Calculations on tetragonal Fe₄Pt₅ (I4/mmm, no. 139) with MACE-MPA-0 (machine-learned potential) yield a B0 of 209 GPa.
Calculations on trigonal YIr₂O₆ (P3̄1m, no. 162) with HSE12s (remark: not the ground state) yield a highest spin moment of any atom of 0.775 μ_B.
Calculations on bismuth incorporated on the tellurium sublattice in tetragonal Rb₂KTeH (P4/mmm, no. 123) (1 in 8) with optB86b-vdW (remark: doubtful: it includes the strain energy of another functional's geometry) yield a substitutional energy of 2.54 eV.
With PBEsol, we obtain for a neutral chromium-on-nickel antisite in L12 CrNi₃ (32-atom cell, Cr-rich) (remark: doubtful) a defect formation energy of 0.32 eV.
Calculations on the (010) surface of orthorhombic MgIn₃Sn₂ (Cmmm, no. 65) (7.1 Å film) with SevenNet-l3i5 (machine-learned potential) yield an E_surf of 0.31 J/m^2.
Calculations on manganese incorporated on the tantalum sublattice in C15 TaV₂ (Fd3̄m, no. 227) (1 in 8) with optB88-vdW (remark: doubtful: it includes the strain energy of another functional's geometry) yield a substitutional energy of 0.90 eV.
With PBEsol, we obtain for the (110) surface of tetragonal Hf₃Nb₂C₃N₂ (I4/mmm, no. 139) (9.0 Å film) an E_surf of 1.70 J/m^2.
Calculations on Na2AgP (Cmcm) with r2SCAN yield a unit-cell parameter a of 8.619 Å, a unit cell dimension b of 7.153 Å and a length of lattice vector c of 5.568 Å.
Calculations on MgCd3S2Te2 (Cm) with PBEsol (remark: without LO-TO splitting) yield a maximum zone-center phonon frequency (no LO-TO splitting) of 332 cm⁻¹.
With PBEsol, we obtain for Pd2AuCu3 (P4/mmm) a theoretical energy band gap of 0.00 eV.
With HSEsol, we obtain for cubic Fe₁₁Si₅ (Pm3̄m, no. 221) a D(E) averaged from about 0.4 eV below to about 0.4 eV above EF of 0.441 states/eV per atom, a spin polarisation near the Fermi level of -42.50 % and a highest spin moment of any atom of 2.947 μ_B.
With MVS, we obtain for cadmium incorporated on the indium sublattice in hexagonal Ni₃In (P6₃/mmc, no. 194) (1 in 6) (remark: doubtful) a net spin magnetization integrated over the cell of 6.29 μ_B.
Calculations on orthorhombic Hf₃In₅ (Cmmm, no. 65) with PET-OMAD-S (machine-learned potential) yield a mean atomic volume of 21.2 A^3/atom.
Calculations on the (101̄0) surface of trigonal HgBi₂ (P3̄m1, no. 164) (7.8 Å film) with HSE06 (remark: doubtful) yield a D(E) averaged from about 0.2 eV below to about 0.2 eV above EF of 0.418 states/eV per atom.
With BEEF-vdW, we obtain for the (100) surface of Ca6AgGa5 (Cmmm) (7.7 Å film) (remark: doubtful: it includes the strain energy of another functional's geometry) an E_surf of 0.71 J/m^2.
Calculations on a 2D form of monoclinic ordered In₀.₃₇₅Ga₀.₆₂₅Se₀.₅S₀.₅ (Pm, no. 6) (1 layer) with rVV10 yield an electron effective mass of 0.20 m_0.